* ordered PbS₀.₂₅Se₀.₅Te₀.₂₅ (space group P3m1, trigonal): DFT-PBE (remark: doubtful: it includes the strain energy of another functional's geometry) formation energy per atom -0.4 eV/atom
* V₄Ti₄CN₇ (space group Amm2, orthorhombic): MACE-MPA-0 (machine-learned potential) formation energy per atom -1.3 eV/atom
* BaAl2HfO6 (space group Imm2): DFT-r2SCAN (remark: doubtful: it includes the strain energy of another functional's geometry) formation energy per atom -3.2 eV/atom
* AuPd₂AgGe₂ (space group P3m1, trigonal): DFT-PBEsol formation energy per atom -0.2 eV/atom
* ZrS₂ (space group Pa3̄, cubic): DFT-r2SCAN formation energy per atom -1.6 eV/atom [measured: ZrS2 (hexagonal, P-3m1): formation enthalpy = -577.4 kJ/mol (298 K)]
* ordered PbS₀.₄Se₀.₄Te₀.₂ (space group R3̄m, rhombohedral): PET-OMat-S (machine-learned potential) formation energy per atom -0.5 eV/atom
* HfV₂CN₂ (space group P3m1, trigonal): DFT-PBE formation energy per atom -1.0 eV/atom
* Sn3MoSe6Te2 (space group Pm): DFT-r2SCAN (remark: doubtful: it includes the strain energy of another functional's geometry) formation energy per atom -0.2 eV/atom